SrPdZnGe₂ (space group I4̄m2), +3% uniaxial strain along [100], other dimensions held by DFT (PBE) -> mean nearest-neighbour distance 2.740 angstrom, shortest Zn–neighbor distance in the first coordination shell 2.576 angstrom, longest Zn bond length in the first coordination shell 2.631 angstrom